First-principles data

compound & symmetry & system & theory & remark & result \\
\hline
rhombohedral Sb$_{3}$Se$_{4}$ & R$\bar{3}$m, rhombohedral & P$_{\mathrm{Se}}$ (3-fold site), 1 of 16 replaced & SevenNet-l3i5 (machine-learned potential) & doubtful: it includes the strain energy of another functional's geometry & energy of substitution 0.27 eV \\
orthorhombic CoPtNi$_{4}$ & Cmmm, orthorhombic & - & PBEsol & - & volume per atom 11.3 Å^3/atom \\
orthorhombic GdMnGe$_{2}$O$_{7}$ & Cmme, orthorhombic & Gd$_{\mathrm{Mn}}$[0], 44-atom host supercell & HSEsol & - & calculated width of the largest electronic gap close to E$_{F}$ 3.596 eV; calculated E$_{LUMO}$ − E$_{HOMO}$ 3.596 eV; total magnetic moment per cell 47 Bohr magnetons; largest local magnetic moment (spin contribution) 6.942 Bohr magnetons \\
rhombohedral AuCu$_{2}$Sn$_{4}$(10$\bar{1}$1) surface & R$\bar{3}$m, rhombohedral & 11.2 Å thick film & PBEsol & - & specific surface energy 0.71 J/m2 \\
tetragonal ordered Zr$_{2}$Ge$_{0.5}$Si$_{0.5}$(101) surface & P4/mcc, tetragonal & 8.3 Å thick film & r2SCAN+SOC & doubtful: it includes the strain energy of another functional's geometry & specific surface energy 2.03 J/m2 \\
tetragonal Ru$_{4}$FeAl$_{5}$(110) surface & P4/mmm, tetragonal & 4.2 Å thick film & PBEsol & - & E$_{vac}$ − E$_{F}$ 4.75 eV \\
monoclinic KRuO$_{3}$ & P2$_{1}$/c, monoclinic & - & WC & doubtful: the k-mesh, or the interpolation on it, may be too coarse & largest local magnetic moment (spin contribution) 0.147 Bohr magnetons \\
hexagonal Pd$_{3}$Au$_{3}$Ga$_{2}$(10$\bar{1}$0) surface & P$\bar{6}$2m, hexagonal & 18.3 Å thick film & r2SCAN & - & average DOS within approximately ±0.2 eV of the Fermi level 0.381 states/eV per atom \\
tetragonal Ba$_{2}$Ca$_{2}$As$_{2}$O & I4/mmm, tetragonal & Ge$_{\mathrm{As}}$, 1 of 10 replaced & PBE0-1/3 & - & calculated E$_{LUMO}$ − E$_{HOMO}$ 1.665 eV; total magnetic moment per cell 1 Bohr magnetons; largest local magnetic moment (spin contribution) 0.452 Bohr magnetons \\
tetragonal TiNbCN(110) surface & I4$_{1}$md, tetragonal & 4.6 Å thick film & r2SCAN+SOC & - & E$_{vac}$ − E$_{F}$ 3.64 eV \\
ZnSnSi2O7 & C2/c & neutral Zn-on-Sn antisite, 44-atom cell, from the pure elements & HSE06 & doubtful: it includes the strain energy of another functional's geometry & formation energy 5.83 eV \\
trigonal Nb$_{3}$WCr$_{8}$ & P3m1, trigonal & vanadium substituting for Nb (next to 12 Cr, 3 Nb and 1 W), 1 of 9 replaced & PBEsol & - & energy of substitution 0.31 eV \\
β-indium(II) selenide & P6$_{3}$/mmc, hexagonal & Be$_{\mathrm{Se}}$, 1 of 16 replaced & r2SCAN+D3(BJ) & doubtful & energy of substitution 4.37 eV \\
tetragonal TaSe$_{4}$ & P4/mcc, tetragonal & - & MACE-MPA-0 (machine-learned potential) & - & formation energy -0.52 eV/atom \\
rhombohedral LaPdCuGa(11$\bar{2}$0) surface & R3m, rhombohedral & 8.7 Å thick film & HSE06 & doubtful: it includes the strain energy of another functional's geometry & specific surface energy 1.11 J/m2 \\
trigonal Ca$_{2}$Cu$_{4}$SiGe(10$\bar{1}$0) surface & P$\bar{3}$m1, trigonal & 3.5 Å thick film & PBEsol & doubtful & E$_{vac}$ − E$_{F}$ 3.45 eV \\